Calculated properties

When iridium-193 Mössbauer spectra of Sc6Rh5Ir (space group Cmmm, No. 65) is calculated with r2SCAN meta-GGA, the isomer shift (IS) at the Ir site relative to Ir metal is 1.44 mm/s.
We ran r2SCAN meta-GGA on iridium-193 Mössbauer spectra of MgRh2IrO6 (space group R3, No. 146) and found that its isomer shift (IS) at the Ir site relative to Ir metal is -1.17 mm/s.
When iridium-193 Mössbauer spectra of LaIrGa (space group Pnma, No. 62) is calculated with r2SCAN meta-GGA, the isomer shift (IS) at the Ir site relative to Ir metal is 1.19 mm/s.
When iridium-193 Mössbauer spectra of Nb5Mo4Ir (space group P4/mmm, No. 123) is calculated with r2SCAN meta-GGA, the isomer shift (IS) at the Ir site relative to Ir metal is 1.47 mm/s.